Calculated properties

Crystal	System	Functional	Remark	Core-level C 1s binding-energy shift (relative to C bonded to 3 H and N in gaseous SiMe2(NMe2)2) [eV]
(101)-oriented α-cristobalite SiO2 with a single-silanol surface concentration of 4.9 × 10¹⁴ cm⁻²	C atom (in C4H12NSi; bonded to 3 H and N; one of 2 alike) of the adsorbed product of the step O-H* + SiMe2(NMe2)2 → O-SiMe2(NMe2)* + HNMe2, θ = 0.61 nm⁻²	PBEsol ΔSCF on r2SCAN+rVV10 geometries	not checked against measurements; the product may have lower forms	0.23